HSEsol predicts that a sheet of SnPt2Se3S3 (remark: doubtful) has an IP of 6.09 eV. DFT-PBEsol gives a 2D form of GeO an IP of 5.59 eV. HSE06@PBE predicts that a 2D form of MoSeTe (remark: doubtful) has an IP of 5.56 eV. DFT-PBE predicts that a sheet of In3GaS4 (remark: doubtful) has an IP of 6.40 eV.